First-principles data

SiO2/Si3N4 interface model 2, O atom (bonded to 2 Si at 1.61 Å with an angle of 152°; 5.7 Å into the amorphous SiO2 from the interface) in a stack; DFT-HSE06 (remark: one small model of the interface); q_O (IAO, ground state) -0.94 e
SiO2/Ge(001) stack, O atom (bonded to 2 Si at 1.61 to 1.63 Å with an angle of 131°; 1.1 Å into the amorphous SiO2 from the interface) in a stack; DFT-HSE06 (remark: one small model of the interface); q_O (IAO, ground state) -0.95 e
Al2O3/In0.5Ga0.5As(110), O atom (bonded to 3 Al at 1.71 to 1.85 Å; 5.3 Å into the amorphous Al2O3 from the interface) in a stack; DFT-HSE06 (remark: one small model of the interface; the alloy is an ordered stand-in); q_O (IAO, ground state) -0.91 e
HfO2/SiO2 on Si(001) (model 2), O atom (bonded to 2 Si at 1.60 to 1.67 Å with an angle of 142°; 1.6 Å from the defect's centre; 0.2 Å into the Si from the Si/SiO2 interface at the channel's lower face) at a Si dangling bond (backed by two Si and one O) (charge +1; 1.0 Å into the Si from the Si/SiO2 interface at the channel's lower face) in a stack; DFT-HSE06 (remark: one small model of the interface); q_O (IAO, ground state) -0.86 e
amorphous Al2O3 on amorphous SiO2, O atom (bonded to 3 Al at 1.78 to 1.94 Å; 3.5 Å from the defect's centre; 3.7 Å into the amorphous Al2O3 from the interface) at an O vacancy (charge 0; 4.4 Å into the amorphous Al2O3 from the interface) in a stack; DFT-HSE06 (remark: one small model of the interface; includes a wider rearrangement of the stack; atoms move off their sites); q_O (IAO, ground state) -0.89 e
SiO2 on Si(001) (model 3), O atom (bonded to 2 Si at 1.65 to 1.66 Å with an angle of 156°; 1.9 Å from the defect's centre; at the interface) at a Si vacancy (charge 0; 0.6 Å into the Si from the interface) in a stack; DFT-HSE06 (remark: one small model of the interface; includes a wider rearrangement of the stack; atoms move off their sites); q_O (IAO, ground state) -0.89 e
Si4O5N2/Si(001) stack, O atom (bonded to 2 Si at 1.59 to 1.76 Å with an angle of 162°; 2.2 Å from the defect's centre; 2.5 Å into the amorphous Si4O5N2 from the interface) at interstitial H (charge -1; 4.2 Å into the amorphous Si4O5N2 from the interface) in a stack; DFT-HSE06 (remark: one small model of the interface); q_O (IAO, ground state) -0.92 e
Al2O3/Al0.25Ga0.75N(0001), O atom (bonded to 3 Al at 1.73 to 1.89 Å; 2.7 Å from the defect's centre; 5.2 Å into the amorphous Al2O3 from the interface at the Ga face (0001) of Al0.25Ga0.75N) at an O vacancy (charge +2; 3.2 Å into the amorphous Al2O3 from the interface at the N face (000-1) of Al0.25Ga0.75N) in a stack; DFT-HSE06 (remark: one small model of the interface; the glass has partly ordered; includes a wider rearrangement of the stack; atoms move off their sites); q_O (IAO, ground state) -0.89 e